First-principles data

rev-vdW-DF2 + harmonic transition-state theory predicts that outward diffusion of H at the Ru(10-10) surface (the most weakly bound atom of an adsorbed layer of 10.1 H atoms/nm² (7 per cell), with the others left on the surface, from its most stable site up to 2.15 Å deep to that on the surface, no tunneling) (remark: not checked against measurements) has a base-10 logarithm of the rate constant in s⁻¹ at 200 °C of 11.1, a base-10 logarithm of the rate constant in s⁻¹ at 300 °C of 11.4 and a base-10 logarithm of the rate constant in s⁻¹ at 400 °C of 11.7.